harmonic transition-state theory on rev-vdW-DF2 predicts that the reaction HfF4* → HfF3* + F* on Si-terminated HfSi(210) (axes b < c < a) (remark: this method missed its lab check on barriers) has a log10 of the forward rate constant in s⁻¹ (200 °C) of 4.8, a log10 of the forward rate constant in s⁻¹ (300 °C) of 6.3, a log10 of the forward rate constant in s⁻¹ (400 °C) of 7.4, a log10 of the backward rate constant in s⁻¹ (300 °C, per site at unit coverages) of 9.1 and a log10 of the reaction probability per collision from the gas (300 °C) of 0.0.
harmonic transition-state theory on rev-vdW-DF2 gives H2(ads) → 2 H(ads) on Mo(110) covered with 12.5 NH nm⁻² (1.12 nm² cell) (remark: this method missed its lab check on clean surfaces' barriers) a log10 of the forward rate constant in s⁻¹ (200 °C) of 10.8, a log10 of the forward rate constant in s⁻¹ (300 °C) of 10.8, a log10 of the forward rate constant in s⁻¹ (400 °C) of 10.7, a log10 of the backward rate constant in s⁻¹ (300 °C, per site at unit coverages) of 7.0 and a log10 of the reaction probability per collision from the gas (300 °C, if the layer doesn't block it) of -1.5.
r²SCAN predicts that a Zn atom (bonded to 5 O; 2.73 Å from the defect) at an O vacancy with one H 2.2 Å away (charge -1; as H on metal; the missing O was bonded to 1 In and 3 Zn; the metals nearest to the vacant site are Zn at 1.6 Å, In at 1.9 Å, Zn at 2.1 Å, Zn at 2.2 Å and Zn at 3.2 Å) in amorphous indium zinc oxide with an atomic In:Zn ratio of 1:3 (remark: not checked against measurements; a learned potential made the glass; the structure isn't a minimum in HSE06; it may ionize in a larger cell; metals trap two of the electrons, and in HSE06 such forms are almost never as stable as charge +1; without the cell's charged background, about 0.2 eV higher per unit of positive charge; with the core hole its sign may differ) has an initial-state Zn 1s binding-energy shift (relative to its element's mean in the defect-free film) of -0.21 eV and an initial-state Zn 1s binding-energy shift (relative to the same atom without the defect) of -0.04 eV.
TASK gives N on Si's site with added H near the interface of pseudomorphic Si0.75Ge0.25 on Si(001) (0.3 Å into the Si0.75Ge0.25 from interface 1) (remark: one site in one model; shallow levels aren't counted; the passivant doesn't stay bonded at the defect) a stable charge across the gap of Si0.75Ge0.25 of 0.00 e.
optB88-vdW//rev-vdW-DF2 gives Ta(CH3)(NH3)Cl2* → Ta(NH3)Cl2* + CH3* on the N-terminated ε-TaN(10-11) surface (remark: the same calculation in rev-vdW-DF2 missed its lab check) an activation barrier from the adsorbed reactant of 0.58 eV.
B3LYP-D4/C-PCM with 12 explicit outer waters gives [Cu(C2H4NO2)3]⁻ in aqueous solution (square pyramidal, doublet, ligand bound by 3 amine N and 2 carboxyl O; ligand, in any protonation state: glycinate) a mean bond length from Cu to the ligand's amine N of 2.035 Å, a mean bond length from Cu to the ligand's carboxyl O of 2.149 Å, a number of hydrogen bonds donated to the outer waters of 2 and a number of hydrogen bonds accepted from the outer waters of 9.
rev-vdW-DF2 gives gaseous MnC8H28N2Si4, the monomer of Mn2(C4H14NSi2)4 (C4H14NSi2 has SMILES C[SiH](C)[N-][SiH](C)C) (from the crystal with space group P-1, 1 formula unit per primitive cell) (remark: the crystal's bond lengths may be wrong, to judge by measurements) a lowest harmonic wavenumber of 6 cm-1.
r²SCAN predicts that Mn solute atom at an Zr lattice site near the I2 SF on (0001) of Zr [P6_3/mmc] has a distance from Mn to its nearest atom (on the site nearest the fault plane) of 3.143 Å, a distance from Mn to its nearest atom (far from the fault) of 3.129 Å and a relaxation volume (far from the fault) of -7.7 Å³.